Simulation summary

Crystal & Symmetry & System & Functional & Remark & Result \\
\hline
Al$_2$GaN$_3$ & P3m1 & - & PET-MAD-S 1.6 (machine-learned potential) & - & atomic volume 10.7 Å3/atom \\
BaSrRu2O6 & Imm2 & +2% biaxial strain in the (001) plane, other dimensions held & DFT-r2SCAN & - & magnetization M 0.40 Bohr magnetons per atom \\
BiF$_4$K & Cmmm & in the AgBiF$_4$ lattice & HSEsol & - & computed electronic band gap 4.40 eV \\
ordered Ta$_{0.5}$Nb$_{0.5}$PO$_5$ & Pm & - & DFT-r2SCAN & - & average nearest-neighbor distance at the 5-coordinate P site 1.703 Å \\
MoO$_6$Se & P6/mmm & - & DFT-PBEsol & doubtful & average DOS within approximately ±0.4 eV of the Fermi level 0.227 states/eV per atom \\
cubic SrTiO3 & Pm-3m & -3% uniaxial strain along [001], other dimensions held & DFT-PBEsol & - & strain energy 13.34 meV/atom; applied uniaxial stress (σ > 0 for tension) -12.28 GPa \\
Ni$_3$PtSi$_4$ & P2$_1$ & uniaxial [001] strain of +4.5%, laterally clamped & DFT-PBE & doubtful & strain energy 16.98 meV/atom \\
La2TiRuO6 & P4/mmm & - & SevenNet-l3i5 (machine-learned potential) & without LO-TO splitting & highest phonon wavenumber at q = 0 (without LO–TO splitting) 713 cm^-1 \\
Al$_3$BN$_4$ & P$\bar{4}$3m & - & DFT-PBE & - & lowest zone-center optical phonon frequency (negative if imaginary) 333.9 cm^-1; ⟨ε$_∞$⟩ 4.855 \\
Bi (elemental bismuth) & P4/nmm & pressure: 1.5 GPa & optB88-vdW & - & average DOS within approximately ±0.2 eV of the Fermi level 0.583 states/eV per atom \\
chalcopyrite CdGeAs2 & I-42d & +0.75% biaxial strain in the (001) plane & DFT-r2SCAN & - & lowest zone-center optical phonon frequency (negative if imaginary) 46.99 cm^-1 \\
VO$_2$ (vanadium(IV) oxide) & - & 2D sheet & DFT-PBE & without LO-TO splitting & highest phonon wavenumber at q = 0 (without LO–TO splitting) 618 cm^-1 \\